crystal & case & theory & remark & result \\
\hline
a-InGaZnO (In:Ga:Zn = 1:3:2) & O atom (bonded to 1 In and 3 Zn; 2.82 Å from the defect) at interstitial H (charge -1; as a hydroxyl; nearest metals Ga at 2.4 Å, Zn at 2.6 Å, In at 2.9 Å, Zn at 3.0 Å and Zn at 3.0 Å) & LAK on r²SCAN geometries & such values missed their lab check; a learned potential made the glass; metals trap two of the electrons, and in HSE06 such forms are almost never as stable as charge +1; includes a lasting rearrangement of the glass & quadrupole coupling C_Q of ¹⁷O 1.54 MHz \\
amorphous In-Zn oxide (In:Zn = 1:2) & O atom (bonded to 4 Zn; 2.87 Å from the defect) at interstitial H (charge -1; as a hydroxyl; nearest metals Zn at 2.5 Å, Zn at 2.5 Å, Zn at 2.6 Å, Zn at 2.6 Å and In at 2.7 Å) & r2SCAN & such values missed their lab check; a learned potential made the glass; it may ionize in a larger cell; metals trap two of the electrons, and in HSE06 such forms are almost never as stable as charge +1 & quadrupole coupling C_Q of ¹⁷O -1.77 MHz; field-gradient asymmetry η 0.28 \\